Simulation summary

With rigid-ion Morse (force field), we obtain for rhombohedral Li2MgO6Si2 (R-3) a volume of 9.5 Å³/atom.
With DFT-LDA, we obtain for tetragonal HfO6SnSr2 (P4/mmm) (at a pressure of 6 GPa) a volume of 12.9 Å³/atom.
Calculations on Li6MgO4 (P63mc) with rigid-ion Morse (force field) yield a volume of 9.1 Å³/atom.
Calculations on triclinic FeHSe2 (P-1) (at a pressure of 6 GPa) with DFT-LDA yield a volume of 13.7 Å³/atom.